tetragonal Cu3GaTe4 (copper gallium telluride) (I-42m)
functional: PBEsol
density of states within about 0.2 eV of the Fermi energy: 0.583 states/eV per atom
arithmetic mean of the Voigt and Reuss shear moduli: 13.22 GPa
Young's modulus E in the Hill approximation: 37.01 GPa
second-order elastic constant C11: 70.77 GPa
second-order elastic constant C12: 56.58 GPa
second-order elastic constant C13: 56.47 GPa

tetragonal Ni5PbGe (nickel lead germanide) (P4/mmm), keeping the Pt5PbGe lattice
functional: LDA
density of states within about 0.2 eV of the Fermi energy: 0.425 states/eV per atom